{"compound": "TiSi2O6", "space_group": "C2/c", "method": "r²SCAN", "lattice mismatch strain with Si(001) at the best simple match [%]": 10.5}
{"compound": "Y4Ti3SnO14", "space_group": "R-3m", "method": "r²SCAN", "lattice mismatch strain with Si(001) at the best simple match [%]": 7.1}